| crystal | space group | system | method | remark | surface energy [J/m^2] | observed |
|---|---|---|---|---|---|---|
| wurtzite cadmium sulfide(112̄0) slab | - | t_film = 8.3 Å | PET-OMat-S (machine-learned potential) | - | 0.31 | - |
| CoRuAl2 | P4/mmm | (110) surface, 10.3 Å film | r2SCAN | - | 2.44 | - |
| LaFeSi(100) slab | No. 129 | t_film = 12.1 Å | r2SCAN | doubtful | 1.46 | - |
| In₃AlP₄(112̄0) slab | No. 156 | t_film = 4.1 Å | PBEsol+D3 | doubtful: it includes the strain energy of another functional's geometry | 0.75 | - |
| TiTaC₂(112̄0) slab | No. 166 | t_film = 7.7 Å | MACE-MPA-0 (machine-learned potential) | - | 3.10 | - |
| InAlPAs(112̄0) slab | No. 160 | t_film = 8.1 Å | LDA | - | 0.74 | - |
| Li3N | P6/mmm | (10-10) surface, 15.6 Å film | PBEsol | - | 0.56 | - |
| Ruddlesden-Popper barium orthostannate(001) slab | - | t_film = 19.9 Å | vdW-DF-cx | - | 0.73 | - |
| NiTeSe | P3m1 | (11-20) surface, 3.7 Å film | PET-OMat-S (machine-learned potential) | - | 0.35 | - |
| tetragonal scheelite BiVO4 | I41/a | (001) surface, 8.7 Å film | MACE-MPA-0 (machine-learned potential) | - | 0.32 | - |
| AgNiAl(110) slab | No. 107 | t_film = 10.6 Å | PBE | - | 1.23 | - |
| YPt₂Si₂(100) slab | No. 129 | t_film = 6.3 Å | PBE | - | 1.35 | - |
| Ir2Ni | P-3m1 | (0001) surface, 12.8 Å film | PBE | - | 1.99 | - |
| titanium orthosilicate(010) slab | No. 65 | t_film = 9.5 Å | LDA | doubtful: it includes the strain energy of another functional's geometry | 1.54 | - |
| alpha-quartz silica(0001) slab | - | t_film = 9.1 Å | PET-MAD-S 1.6 (machine-learned potential) | - | 2.53 | SiO2 (quartz, P3121): mean surface energy 0.78 J/m² (powder) |
| CuZn(112̄0) slab | No. 166 | t_film = 6.6 Å | r2SCAN | - | 1.48 | - |